Computed values

We ran r2SCAN+rVV10 on a 2-atom Ag cluster on monolayer 1T-SnS2 (lowest heaped or upright form) and found that its shortest Ag-Ag distance within the cluster is 2.58 Å, its shortest distance to a surface S atom is 2.63 Å, its net Bader charge on the cluster is 0.24 e, its net Hirshfeld spin moment on the cluster is 0.0 μB and its adhesion energy against the free cluster frozen in this shape (positive if bound) is 1.06 eV.

We ran r2SCAN+rVV10 on a 4-atom Ag nanocluster on W(110) with O occupying threefold hollows in a (2×1) superstructure at 50% of a monolayer (lowest-energy non-flat-lying structure) and found that its shortest Ag-Ag distance within the cluster is 2.65 Å, its shortest distance to a surface W atom is 2.80 Å, its net Bader charge on the cluster is -0.16 e, its net Hirshfeld spin moment on the cluster is 0.0 μB and its adhesion energy against the free cluster frozen in this shape (positive if bound) is 5.53 eV.